{"compound": "alpha-Al2O3", "space_group": "R-3c", "system": "P on Al's site, charge -3, spin 1/2, about C1 symmetry, nucleus: Al with 3 O at 1.79 Å, 2.31 Å from the atom with the most spin", "method": "DFT-HSE06", "remark": "this charge is never the stable one", "quadrupole coupling eQVzz/h of ²⁷Al [MHz]": 5.41, "field-gradient asymmetry η": 0.35, "net spin on the atom (in its Voronoi cell) [electrons]": -0.003, "net s spin on the atom (in its PAW sphere) [electrons]": -0.003, "net p spin on the atom (in its PAW sphere) [electrons]": -0.003}
{"compound": "wurtzite AlN", "space_group": "P63mc", "system": "H–N defect pair (H_{i}–N_{i}), charge +1, spin 1/2, about C1 symmetry, nucleus: Al with 4 N at 1.84 to 1.88 Å, 1.86 Å from the atom with the most spin", "method": "DFT-HSE06", "quadrupole coupling eQVzz/h of ²⁷Al [MHz]": 7.92, "field-gradient asymmetry η": 0.72, "net spin on the atom (in its Voronoi cell) [electrons]": -0.002, "net s spin on the atom (in its PAW sphere) [electrons]": -0.003, "net p spin on the atom (in its PAW sphere) [electrons]": -0.005, "net d spin on the atom (in its PAW sphere) [electrons]": 0.002}